Calculated properties

1. AuAgIn(110) surface in I4mm, thickness t = 7.6 Å: GGA-PBEsol electronic density of states near the Fermi level (within about 0.2 eV) 0.396 states/eV per atom
2. CsIO3 in Pmn21, (110) surface, 15.0 Å film: HSE12s electron affinity 1.9 eV